Computed values

tetragonal ZrPbO2Se (P4/mmm, No. 123), pressure: 10 GPa / DFT (PBEsol) (remark: doubtful: the cell may not be fully relaxed) / electron effective mass: 0.12 electron masses
rhombohedral Tl3AsS3 (R3m, No. 160), -1% isotropic strain within the (11-20) plane / DFT (LDA) / electron effective mass: 0.29 electron masses
monoclinic MoWSSe3 (Cm, No. 8), -2.4% isotropic strain within the (100) plane / PBE+D3(BJ) (remark: doubtful) / electron effective mass: 0.44 electron masses
monoclinic Br2Cl3F3 (Cm, No. 8), +1.5% isotropic strain within the (001) plane / PBE+D3(BJ) (remark: doubtful) / electron effective mass: 1.64 electron masses
Rb2KAlF6 (Fm-3m) / mBJ / electron effective mass: 0.59 electron masses
A-type gadolinia, [11-20] axis strained uniaxially by -3% / DFT (r2SCAN) / electron effective mass: 2.50 electron masses
wurtzite GaP (P63mc), +0.8% uniaxial strain along [11-20] / DFT (LDA) / electron effective mass: 0.17 electron masses; vs experimental value: GaP (F-43m): electron mass = 0.25 m_e (n-type, cyclotron mass, B along [100], pulsed-field cyclotron resonance)
orthorhombic SnMg2S4 (Pnma, No. 62), [010] axis strained uniaxially by -1.2% / DFT (PBE) / electron effective mass: 0.29 electron masses
Sn3Ge5S4Se4, freestanding sheet, +3% in-plane biaxial strain / DFT (LDA) (remark: doubtful) / electron effective mass: 0.27 electron masses
cubic NbTaLi2O6 (Fm-3m, No. 225) / DFT (LDA) / electron effective mass: 0.39 electron masses
monoclinic Mg2GeSiO6 (Cc, No. 9), [100]–[010] shear strain: +1.5% / PBE+D3(BJ) / electron effective mass: 0.43 electron masses
hexagonal BiBaLi (P-6m2, No. 187) / MS2 / electron effective mass: 0.09 electron masses
rhombohedral TiSi4C5 (R3m, No. 160) / DFT (PBE) / electron effective mass: 0.98 electron masses
monoclinic Ge4SSe2Te (Pm, No. 6), +3.6% [100] uniaxial strain, lateral dimensions fixed / rev-vdW-DF2 (remark: doubtful) / electron effective mass: 0.23 electron masses
trigonal Sc2Ge2Se5 (P-3m1, No. 164) / DFT (r2SCAN) / electron effective mass: 0.29 electron masses
MgSc2GeO6 (P4/mmm) / DFT (PBEsol) / electron effective mass: 0.82 electron masses